Computed values

[r²SCAN] near-interface O vacancy with incorporated NH in model 2 of the a-SiO2/a-InGaZnO4 stack, at a depth of 0.5 Å in amorphous InGaZnO4 from interface 1 (remark: one site in one model; shallow levels aren't counted): stable charge with the Fermi level at the VBM of amorphous InGaZnO4 = 1 e, stable charge with the Fermi level at the CBM of amorphous InGaZnO4 = 0.00 e
[HISS] V_O + N near the interface of a-Al2O3 on a-InGaZnO4, at a depth of 1.2 Å in amorphous Al2O3 from interface 1 (remark: one site in one model; shallow levels aren't counted; includes a wider rearrangement of the stack): stable charge with the Fermi level at the VBM of amorphous InGaZnO4 = 4 e, stable charge with the Fermi level at the CBM of amorphous InGaZnO4 = -1 e